ordered Ta₀.₂₅Nb₀.₇₅As₀.₂₅P₀.₇₅ in Pmm2, uniaxial [100] strain of +0.75%
functional: GGA-PBEsol
length of lattice vector a: 3.359 angstrom
unit-cell edge length b: 3.350 angstrom
lattice parameter c: 11.35 angstrom
volumetric mass density: 8.159 g/cm3
mean nearest-neighbour distance: 2.528 angstrom
minimum first-shell distance around Ta: 2.519 angstrom

CdLi₃ in Fm-3m, same cell size and shape as Li₃Au
functional: LDA
average DOS within approximately ±0.2 eV of the Fermi level: 0.395 states/eV per atom
⟨v_F⟩: 8.192 10⁵ m/s
polycrystalline shear modulus in the Voigt-Reuss-Hill approximation: 14.62 GPa
polycrystalline Young's modulus (Hill): 39.97 GPa
elastic modulus C11: 55.99 GPa
elastic modulus C12: 46.77 GPa

GaCuSTe in I2₁2₁2₁
functional: HSEsol
computed E_gap: 1.10 eV

Hf₂ScKO₆ in Amm2
functional: r²SCAN
volumetric mass density: 6.474 g/cm3
mean nearest-neighbour distance: 2.084 angstrom
length of lattice vector a: 8.162 angstrom
unit-cell edge length b: 5.675 angstrom
lattice parameter c: 5.949 angstrom
mean Hf-site bond distance (CN = 6): 2.078 angstrom